Calculated properties

Within r²SCAN+rVV10 shifted to the HSE06 gap, RbIn3Br4 (Cmmm) is found to have a static index of refraction (electronic only) of 2.20, an ε_∞ of 4.82, a real part of the complex refractive index at 589 nm of 2.47, a birefringence in the long-wavelength limit of 0.003, a refractive-index anisotropy at 589 nm of 0.077 and a direct optical absorption onset E_onset at 1 μm⁻¹ of 2.10 eV.

CaCN2 (Pnma) was studied in r2SCAN meta-GGA, where its mean Bader charge on calcium atoms equals 1.60 e, its mean Bader charge on carbon atoms equals 1.71 e and its mean Bader charge on nitrogen atoms equals -1.66 e.

SrAg2AlS4 (I222) was studied in r2SCAN meta-GGA, where its average Bader volume of Ag equals 19.8 Å3, its average Bader volume of Sr equals 18.8 Å3, its average Bader volume of Al equals 5.0 Å3 and its average Bader volume of S equals 27.5 Å3.

Within r2SCAN meta-GGA, Sc2RuSi2 (P4/mbm) is found to have a ħω_p (intraband, unscreened) of 3.48 eV, a lowest of the three principal unscreened plasma energies of 2.61 eV, a first (lowest) plasmon energy of 18.07 eV, a solar absorptivity of the opaque material of 48 %, a T_lum (film thickness 10 nm) of 23 % and an energy width ΔE of the hyperbolic window of 0.00 eV.

Within r2SCAN meta-GGA, Sr3Ni2Sn3 (C2/m) is found to have a ΔH_f of -0.5 eV atom⁻¹.

Within r²SCAN+rVV10, La6AsTe3S2 (C2/m) (remark: metallic, and in good metals electrons carry most of the heat) is found to have a Pugh's ratio B/G of 1.86, a longitudinal sound velocity of 4.34 km s⁻¹, a transverse speed of sound of 2.43 km s⁻¹, an average sound velocity of 2.71 km s⁻¹, a Debye temperature θ_D of 259 K and a lower limit of lattice thermal conductivity of 0.53 W/m-K.

Within r2SCAN meta-GGA, SrYMnS4 (P-1) is found to have an average Bader volume of Sr of 18.9 Å3, an average Bader volume of Y of 14.7 Å3, an average Bader volume of Mn of 11.5 Å3 and an average Bader volume of S of 29.7 Å3.

Sn4TeSe3 (Pm) was studied in r²SCAN+rVV10, where its shortest Sn–Se bond length equals 2.85 Å and its shortest Sn–Te bond length equals 3.05 Å.

Within r2SCAN meta-GGA, CaNiAs (I4_1md) is found to have a bare plasma frequency ω_pl of 3.77 eV, a root-mean-square Fermi velocity of 4.71 ×10⁵ m/s, a ρ·λ of 16.6 ×10⁻¹⁶ Ω m², a minimum unscreened plasma frequency of 3.77 eV, a maximum plasma frequency of 3.78 eV and a ρλ product along the best axis of 15.5 ×10⁻¹⁶ Ω m².

Ca6Al2Bi (Immm) was studied in r2SCAN meta-GGA, where its nearest-neighbour Al–Al distance equals 2.57 Å, its shortest Ca–Al bond length equals 3.15 Å and its shortest Ca–Bi bond length equals 3.33 Å.

Pd2AuIn2 (P4/mbm) was studied in r2SCAN meta-GGA, where its energy width ΔE of the hyperbolic window equals 0.00 eV and its average interband contribution to Im(ε) in the 800–2500 nm range equals 26.

Within r2SCAN meta-GGA, Mg2Pt2Ga (C2/c) is found to have a real permittivity ε′ at 633 nm of -3.6 and an ε″(633 nm) of 14.